First-principles data

formula  space group  method  result
Pd8Se2S  C2/m  r2SCAN  shortest Pd–Se distance 2.47 angstrom; shortest Pd–S distance 2.49 angstrom
Ba2Zn2SnAs4  C2/m  r2SCAN+rVV10  main component V_zz of the EFG tensor at Ba -0.93 ×10²¹ V/m²; asymmetry parameter η of the Ba EFG tensor 0.40; magnitude of the Ba quadrupole coupling constant 5.31 MHz; frequency of the uppermost Ba NQR line 2.72 MHz; main component V_zz of the EFG tensor at Zn 4.07 ×10²¹ V/m²; asymmetry parameter η of the Zn EFG tensor 0.63
PaF4  P-421c  r2SCAN  magnetic moment 0.2 Bohr magnetons per atom
CdMnS2  P3m1  r2SCAN  number of 4d electrons per cadmium atom in filled states 10; band center ε_4d − E_VBM of occupied Cd states -7.83 eV; number of 3d electrons per manganese atom in filled states 5.3; band center ε_3d − E_VBM of occupied Mn states -2.29 eV; number of 3p electrons per sulfur atom in filled states 5.2; band center ε_3p − E_VBM of occupied S states -2.51 eV